DFT results

1. InB3N4 (P3m1, no. 156): MACE-MPA-0 (machine-learned potential) (remark: doubtful: it relaxed to a cell whose proportions differ from the given one's by over 8%) lowest optical phonon at the zone centre (negative if imaginary) 106.5 cm⁻¹
2. Mg2CdZn2Te5 (I-4m2, no. 119): PET-OMAD-S (machine-learned potential) lowest optical phonon at the zone centre (negative if imaginary) 33.18 cm⁻¹
3. Sc2ZrIn (I4/mmm, no. 139): BEEF-vdW lowest optical phonon at the zone centre (negative if imaginary) 126.1 cm⁻¹
4. TaFeGe (P6_3mc, no. 186): GGA-PBEsol lowest optical phonon at the zone centre (negative if imaginary) 115.2 cm⁻¹
5. ZrPdNiSn (F-43m): GGA-PBEsol lowest optical phonon at the zone centre (negative if imaginary) 83.51 cm⁻¹
6. Au3CuIn2Sn6 (P-3m1, no. 164): PET-MAD-S 1.6 (machine-learned potential) lowest optical phonon at the zone centre (negative if imaginary) 16.36 cm⁻¹
7. InAu2Sb (R-3m, no. 166): PET-MAD-S 1.6 (machine-learned potential) lowest optical phonon at the zone centre (negative if imaginary) 80.18 cm⁻¹
8. SrPdTe (P-6m2, no. 187): PET-MAD-S 1.6 (machine-learned potential) lowest optical phonon at the zone centre (negative if imaginary) 44.60 cm⁻¹
9. MgBrAt (C2/m): rVV10 lowest optical phonon at the zone centre (negative if imaginary) 43.53 cm⁻¹
10. Ba4AsBr5 (Immm, no. 71): MACE-MPA-0+D3(BJ) (machine-learned potential) lowest optical phonon at the zone centre (negative if imaginary) 20.41 cm⁻¹
11. BaSr2Zn4 (Immm): PET-OMat-S (machine-learned potential) lowest optical phonon at the zone centre (negative if imaginary) 55.61 cm⁻¹
12. LaY4Se5 (R-3m, no. 166): PET-OMAD-S (machine-learned potential) lowest optical phonon at the zone centre (negative if imaginary) 58.48 cm⁻¹
13. ZrPtPdIn (F-43m, no. 216): GGA-PBEsol lowest optical phonon at the zone centre (negative if imaginary) 66.29 cm⁻¹
14. HfZrCN (P3m1, no. 156): GGA-PBEsol lowest optical phonon at the zone centre (negative if imaginary) 102.0 cm⁻¹
15. Rb2AsOF5 (I4mm, no. 107): SevenNet-0 (machine-learned potential) lowest optical phonon at the zone centre (negative if imaginary) 17.42 cm⁻¹
16. CdZn4SSe4 (I-4m2, no. 119): Stillinger-Weber (force field) lowest optical phonon at the zone centre (negative if imaginary) 56.55 cm⁻¹
17. Ti3CoSi2 (Pnnm, no. 58): GGA-PBEsol lowest optical phonon at the zone centre (negative if imaginary) 86.74 cm⁻¹
18. MoRh2Zn (P4/mmm, no. 123): PET-OMAD-S (machine-learned potential) lowest optical phonon at the zone centre (negative if imaginary) 136.0 cm⁻¹
19. CaSn2Bi2 (R-3m, no. 166): PET-OMat-S (machine-learned potential) lowest optical phonon at the zone centre (negative if imaginary) 40.02 cm⁻¹
20. MoPt5Cu4 (P4/mmm): PET-OMAD-S (machine-learned potential) lowest optical phonon at the zone centre (negative if imaginary) 41.23 cm⁻¹
21. Rb3RhH6 (Fm-3m): GGA-PBEsol lowest optical phonon at the zone centre (negative if imaginary) 77.92 cm⁻¹
22. Sr3Ca4Zn (P4/mmm, no. 123): PET-MAD-S 1.6 (machine-learned potential) lowest optical phonon at the zone centre (negative if imaginary) 34.90 cm⁻¹
23. SrSn5 (Immm, no. 71): PET-MAD-S 1.6 (machine-learned potential) lowest optical phonon at the zone centre (negative if imaginary) 39.95 cm⁻¹
24. RuPtNiAl3 (P4mm, no. 99): PET-OMat-S (machine-learned potential) lowest optical phonon at the zone centre (negative if imaginary) 91.84 cm⁻¹
25. Ag4Cu3Al (R3m, no. 160): GGA-PBEsol lowest optical phonon at the zone centre (negative if imaginary) 34.77 cm⁻¹
26. HfTaVC2 (R3m, no. 160): MACE-MPA-0 (machine-learned potential) lowest optical phonon at the zone centre (negative if imaginary) 86.46 cm⁻¹
27. Ru5Ni2 (R-3m): PET-OMat-S (machine-learned potential) lowest optical phonon at the zone centre (negative if imaginary) 57.94 cm⁻¹
28. ScIn2AlN4 (I-4, no. 82): PET-OMat-S (machine-learned potential) lowest optical phonon at the zone centre (negative if imaginary) 136.9 cm⁻¹
29. Zr4GaPN2 (P-6m2, no. 187): GGA-PBEsol lowest optical phonon at the zone centre (negative if imaginary) 95.76 cm⁻¹
30. Hf4NiAl (P4/mcc, no. 124): PET-OMat-S (machine-learned potential) lowest optical phonon at the zone centre (negative if imaginary) 62.00 cm⁻¹
31. InGa2B2P5 (R3m, no. 160): PET-OMAD-S+D3(BJ) (machine-learned potential) lowest optical phonon at the zone centre (negative if imaginary) 52.16 cm⁻¹
32. Ba2MgF6 (I4/mmm, no. 139): SevenNet-0 (machine-learned potential) lowest optical phonon at the zone centre (negative if imaginary) 63.24 cm⁻¹